With r2SCAN, we obtain for B on Ga's site next to a vacancy of Ga in wurtzite GaN (P63mc) (net spin 3 μB at charge 0 and 2 μB at charge -1, in a metastable form at charge -1) (remark: the spin is unsure) a configuration-coordinate difference ΔQ between the q = 0 and q = -1 equilibrium geometries of 1.37 amu^½ Å and a largest atomic displacement between the 0 and -1 charge states of 0.07 Å.
With r2SCAN, we obtain for Pt on Hf's site in HfZrO4 (Pc) (net spin 1 μB at charge -3 and 0 μB at charge -4) (remark: it has rearranged away from the named sites; one charge is never the lowest (negative U)) a configuration-coordinate difference ΔQ between the q = -3 and q = -4 equilibrium geometries of 13.15 amu^½ Å and a largest atomic displacement between the -3 and -4 charge states of 0.85 Å.
Calculations on V_O near the SiO$_{2}$/Si(110) interface (interface 1, depth 3.5 Å into a-SiO$_{2}$, 2 silicon neighbors) with HSE06 (remark: one site in one model; one charge is only metastable; this method missed its lab check; includes rebonding) yield a configuration-coordinate difference ΔQ between the +1 and 0 charge states of 11.3 amu^½ Å.
With HISS, we obtain for Vac$_{\mathrm{Si}}$ in alpha-quartz SiO$_{2}$ (P3$_{2}$21, trigonal) (total magnetic moment 1 μB for q = -3 and 0 μB for q = -4, metastable configuration at q = -3) (remark: an unsure charge correction) a configuration-coordinate difference ΔQ between the q = -3 and q = -4 equilibrium geometries of 2.10 amu^½ Å and a largest atomic displacement between the -3 and -4 charge states of 0.20 Å.
Calculations on the Au$_{\mathrm{Si}}$–In$_{\mathrm{Si}}$ pair in Si (μ$_{tot}$(q = 0) = 2 μB, μ$_{tot}$(q = -1) = 1 μB) with DD-r²SCAN (remark: the spin is unsure) yield a configuration-coordinate difference ΔQ between the q = 0 and q = -1 equilibrium geometries of 2.31 amu^½ Å and a largest atomic displacement between the 0 and -1 charge states of 0.12 Å.
Calculations on Sb$_{\mathrm{N}}$ in beta-Si$_{3}$N$_{4}$ (N site with Si coordination number 3 and average bond distance 1.74 Å, supercell moment 0 μB for charge +4, 1 μB for charge +3) with HSE06 (remark: it has rearranged away from the named sites; an unsure charge correction) yield a configuration-coordinate difference ΔQ between the q = +4 and q = +3 equilibrium geometries of 2.77 amu^½ Å and a largest atomic displacement between the +4 and +3 charge states of 0.22 Å.
With HSE06, we obtain for Zr$_{\mathrm{Al}}$ in AlN (μ$_{tot}$(q = 0) = 1 μB, μ$_{tot}$(q = -1) = 2 μB) a configuration-coordinate difference ΔQ between the q = 0 and q = -1 equilibrium geometries of 1.63 amu^½ Å and a largest atomic displacement between the 0 and -1 charge states of 0.14 Å.
Calculations on S$_{\mathrm{O}}$ in α-Al$_{2}$O$_{3}$ (R$\bar{3}$c, rhombohedral) (total magnetic moment 1 μB for q = +3 and 0 μB for q = +2, metastable configuration at q = +3) with DD-r²SCAN (remark: one charge is never the lowest (negative U)) yield a configuration-coordinate difference ΔQ between the q = +3 and q = +2 equilibrium geometries of 2.71 amu^½ Å and a largest atomic displacement between the +3 and +2 charge states of 0.36 Å.
With HSE06, we obtain for interstitial O near the interface of amorphous HfO2 on amorphous SiO2 (2.2 Å into the amorphous SiO2 from interface 2, bonded to 1 O + 1 Si at charge 0, bonded to 1 Hf + 1 Si at charge -2) (remark: one site in one model; includes a wider rearrangement of the stack; not converged with the cell's size; this method missed its lab check; includes rebonding) a configuration-coordinate difference ΔQ between the 0 and -2 charge states of 28.4 amu^½ Å.
With HISS, we obtain for interstitial Co in monoclinic HfO2 (P21/c) (net spin 0 μB at charge -1 and 1 μB at charge -2) (remark: one charge is never the lowest (negative U)) a configuration-coordinate difference ΔQ between the q = -1 and q = -2 equilibrium geometries of 7.26 amu^½ Å and a largest atomic displacement between the -1 and -2 charge states of 0.92 Å.
Calculations on Cr on Ge's site in diamond-cubic Ge (Fd-3m) (net spin 2 μB at charge 0 and 3 μB at charge -1) with HSE06 (remark: may be a broken-symmetry spin state) yield a configuration-coordinate difference ΔQ between the q = 0 and q = -1 equilibrium geometries of 3.60 amu^½ Å and a largest atomic displacement between the 0 and -1 charge states of 0.18 Å.
Calculations on Ag$_{\mathrm{Ga}}$ in ZnGaInO$_{4}$ (P2/m, monoclinic) (ordered cations, spin moment of 0 μB in the 0 charge state and 1 μB in the -1 charge state) with HSE06 yield a configuration-coordinate difference ΔQ between the q = 0 and q = -1 equilibrium geometries of 1.79 amu^½ Å and a largest atomic displacement between the 0 and -1 charge states of 0.15 Å.
Calculations on W on Ga's site in β-Ga2O3 (C2/m) (on the Ga site with 6 O neighbours at a mean 2.00 Å, net spin 0 μB at charge +3 and 1 μB at charge +2) with HSE06 yield a configuration-coordinate difference ΔQ between the q = +3 and q = +2 equilibrium geometries of 2.18 amu^½ Å and a largest atomic displacement between the +3 and +2 charge states of 0.12 Å.
Calculations on Vac$_{\mathrm{C}}$ in C (Fd$\bar{3}$m, cubic) (μ$_{tot}$(q = +2) = 0 μB, μ$_{tot}$(q = +1) = 1 μB) with HISS yield a configuration-coordinate difference ΔQ between the q = +2 and q = +1 equilibrium geometries of 0.31 amu^½ Å and a largest atomic displacement between the +2 and +1 charge states of 0.03 Å.
With HSE06, we obtain for V_O defect in the interface region of SiO$_{2}$ on GaN(1$\bar{1}$00) (interface 2, depth 5.4 Å into a-SiO$_{2}$, 2 silicon neighbors) (remark: one site in one model; this method missed its lab check; includes rebonding) a configuration-coordinate difference ΔQ between the +2 and 0 charge states of 15.0 amu^½ Å.
With DD-r²SCAN, we obtain for Vac$_{\mathrm{O}}$ in Si$_{2}$N$_{2}$O (Cmc2$_{1}$, orthorhombic) (μ$_{tot}$(q = 0) = 0 μB, μ$_{tot}$(q = -1) = 1 μB) a configuration-coordinate difference ΔQ between the q = 0 and q = -1 equilibrium geometries of 1.59 amu^½ Å and a largest atomic displacement between the 0 and -1 charge states of 0.19 Å.
Calculations on Li$_{\mathrm{In}}$ in InP (μ$_{tot}$(q = 0) = 0 μB, μ$_{tot}$(q = -1) = 1 μB) with HISS yield a configuration-coordinate difference ΔQ between the q = 0 and q = -1 equilibrium geometries of 11.32 amu^½ Å and a largest atomic displacement between the 0 and -1 charge states of 1.01 Å.
Calculations on Pt$_{\mathrm{i}}$ in 4H-SiC (P6$_{3}$mc, hexagonal) (μ$_{tot}$(q = +2) = 0 μB, μ$_{tot}$(q = +1) = 1 μB) with HISS yield a configuration-coordinate difference ΔQ between the q = +2 and q = +1 equilibrium geometries of 2.75 amu^½ Å and a largest atomic displacement between the +2 and +1 charge states of 0.32 Å.
With r2SCAN, we obtain for the Vac$_{\mathrm{Ge}}$–F$_{\mathrm{i}}$ pair in zinc blende Si$_{0.5}$Ge$_{0.5}$ (ordered-alloy cell, N↑ − N↓ equivalent to 0 μB with defect charge +1 and 1 μB with defect charge 0) (remark: the same atoms are lower as another defect; one charge is never the lowest (negative U); one charge would lose its carrier to a band) a configuration-coordinate difference ΔQ between the q = +1 and q = 0 equilibrium geometries of 2.66 amu^½ Å and a largest atomic displacement between the +1 and 0 charge states of 0.19 Å.
With HSE06, we obtain for interstitial hydrogen near the interface between amorphous Al$_{2}$O$_{3}$ and the underlying amorphous InGaZnO$_{4}$ (amorphous Al$_{2}$O$_{3}$ layer, 5.2 Å away from interface 2, bonded to 1 oxygen when the charge is +1 and to 3 aluminum when it is -1) (remark: one site in one model; a metastable level; its depth differs with its charge; this method missed its lab check; includes rebonding) a configuration-coordinate difference ΔQ between the 0 and -1 charge states of 6.5 amu^½ Å.
Calculations on an O vacancy near the interface of Si4O5N2 on Si(001) (2.7 Å into the amorphous Si4O5N2 from interface 2, at a site bonded to 2 Si) with HSE06 (remark: one site in one model; one charge is only metastable; this method missed its lab check; includes rebonding) yield a configuration-coordinate difference ΔQ between the +1 and 0 charge states of 11.8 amu^½ Å.
With r2SCAN, we obtain for Mn$_{\mathrm{La}}$ in hexagonal La$_{2}$O$_{3}$ (μ$_{tot}$(q = +2) = 2 μB, μ$_{tot}$(q = +1) = 3 μB) (remark: one charge is never the lowest (negative U)) a configuration-coordinate difference ΔQ between the q = +2 and q = +1 equilibrium geometries of 2.98 amu^½ Å and a largest atomic displacement between the +2 and +1 charge states of 0.25 Å.
Calculations on Rh$_{\mathrm{Zr}}$ in monoclinic ZrO$_{2}$ (μ$_{tot}$(q = +1) = 2 μB, μ$_{tot}$(q = 0) = 1 μB) with r2SCAN yield a configuration-coordinate difference ΔQ between the q = +1 and q = 0 equilibrium geometries of 1.58 amu^½ Å and a largest atomic displacement between the +1 and 0 charge states of 0.12 Å.
Calculations on near-interfacial V_O in model 2 of an amorphous SiO$_{2}$/InGaZnO$_{4}$ bilayer, both layers amorphous (6.6 Å from interface 1 in a-InGaZnO$_{4}$, coordinated by 3 Ga and 1 In) with HSE06 (remark: one site in one model; the glass itself may hold the carrier; a nearby site is lower; a lower state of another sort isn't counted; a lower structure may be missing; this method missed its lab check; includes rebonding) yield a configuration-coordinate difference ΔQ between the +2 and 0 charge states of 15.6 amu^½ Å.
With HSE06, we obtain for interstitial hydrogen near the interface between amorphous Al$_{2}$O$_{3}$ and the underlying amorphous In$_{3}$GaZn$_{2}$O$_{8}$ (3.6 Å inside a-In$_{3}$GaZn$_{2}$O$_{8}$ from interface 2, coordinated by 1 O (q = +1) or by 1 In and 1 Zn (q = -1)) (remark: one site in one model; one charge is only metastable; the glass itself may hold the carrier; this method missed its lab check; includes rebonding) a configuration-coordinate difference ΔQ between the +1 and -1 charge states of 13.8 amu^½ Å.
With HSE06, we obtain for an interstitial H atom close to the interface between SiO$_{2}$ and 4H-SiC(1$\bar{1}$00) (amorphous SiO$_{2}$ layer, 5.6 Å away from interface 2, bonded to 1 oxygen when the charge is +1 and to 1 silicon when it is -1) (remark: one site in one model; a metastable level; the H stays a proton, with its electrons on the stack's own atoms; this method missed its lab check; includes rebonding) a configuration-coordinate difference ΔQ between the +1 and 0 charge states of 7.7 amu^½ Å.